First-principles data

r²SCAN+rVV10 gives the etch step (*Ge)(*GeH)(*Si)Si(OH) + H2O(g) + H2O(g) → (*Ge)(*Si)Si(OH)2 + *GeH2 + H2O(g) (H2O breaking the Si-Ge dimer bond, with a second H2O as the proton's relay) on Si0.5Ge0.5(100) surface with OH on the Si atom and H on the Ge atom of every dimer, on alternating sides of the dimer row (scission of the 2.46 Å bond at the Si center initially coordinated by one O (1.66 Å), one Si (2.36 Å) and two Ge (2.40, 2.46 Å), 1.22 nm² cell) (remark: one random arrangement of the alloy) a Si-O distance at the transition state (a bond that the reaction forms) of 1.73 Å, a O-H distance at the transition state (a bond that the reaction forms) of 1.10 Å, a Ge-H distance at the transition state (a bond that the reaction forms) of 2.40 Å, a O-H distance at the transition state (a bond that the reaction breaks, shorter of two) of 0.99 Å, a O-H distance at the transition state (a bond that the reaction breaks, longer of two) of 1.37 Å and a scissile Si–Ge bond length in the transition structure of 3.45 Å.
r²SCAN+rVV10 gives the etch step (*O)2SiF2 + MeOH(g) → (*O)SiF2(OCH3) + *OH (MeOH breaking the Si-O back bond; once the site has reacted with 1 HF) on α-cristobalite SiO2(101) surface with 4.9 single silanols/nm² (lateral cell size: 1.63 nm²) a Si-O distance at the transition state (a bond that the reaction forms) of 1.72 Å, a O-H distance at the transition state (a bond that the reaction forms) of 1.23 Å, a scissile O–H bond length in the transition structure of 1.20 Å, a scissile Si–O bond length in the transition structure of 1.87 Å and a lower bound for the imaginary wavenumber at the transition state of 1058 1/cm.
r²SCAN+rVV10 gives the etch step (*Si)3SiF + H2O(g) → (*Si)2SiF(OH) + *SiH (H2O breaking the Si-Si back bond) on Si(111) surface with each topmost Si atom bonded to one F atom (lateral cell size: 1.15 nm²) a Si-O distance at the transition state (a bond that the reaction forms) of 1.75 Å, a Si-H distance at the transition state (a bond that the reaction forms) of 1.78 Å, a scissile O–H bond length in the transition structure of 1.19 Å, a TS bond distance of the Si–Si bond cleaved in the reaction of 3.13 Å and a lower bound for the imaginary wavenumber at the transition state of 945 1/cm.
r²SCAN+rVV10 predicts that the reaction SiMe3Cl → SiMe3* + Cl* (SiMe3Cl = chlorotrimethylsilane) on amorphous HfO2 with 6.7 OH per nm² (1.19 nm² cell) (remark: one patch of a glass that a learned potential made) has a Si–O separation at the saddle point for the bond that forms of 2.01 Å, a Cl–Hf separation at the saddle point for the bond that forms of 3.62 Å, a dTS(Si–Cl) of the bond cleaved in the reaction of 2.27 Å and a lower limit on the imaginary-mode wavenumber at the TS of 54 1/cm.
r²SCAN+rVV10 gives the reaction SiHCl3 → SiHCl2* + Cl* on amorphous Al2O3 with 7.2 OH/nm² (1.11 nm² periodic slab model) (remark: one patch of a glass that a learned potential made; other bonds change too; the slab has a lower form) a Si–O separation at the saddle point for the bond that forms of 1.68 Å, a Cl–Al separation at the saddle point for the bond that forms of 3.04 Å, a dTS(Si–Cl) of the bond cleaved in the reaction of 2.71 Å and a lower limit on the imaginary-mode wavenumber at the TS of 78 1/cm.
r²SCAN+rVV10 gives the etch step (*N)3SiF + H2O(g) → (*N)2SiF(OH) + *NH (H2O breaking the Si-N back bond) on amorphous Si3N4 with 4.3 NH2 and 4.3 NH per nm² (reactant-state bonds at one Si centre: r(Si–F) = 1.59 Å, r(Si–N) = 1.73/1.76/1.78 Å, cell area = 1.16 nm²) (remark: one patch of a glass that a learned potential made; one site of one small amorphous model; the surface is metastable, as it has a lower form) an interatomic Si-O distance in the activated complex (bond made by the reaction) of 1.85 Å, an interatomic N-H distance in the activated complex (bond made by the reaction) of 1.47 Å, an O-H separation at the saddle point (bond broken in the reaction) of 1.08 Å, a Si-N separation at the saddle point (bond broken in the reaction) of 2.24 Å and a lower bound on the imaginary-mode wavenumber of the transition state of 400 1/cm.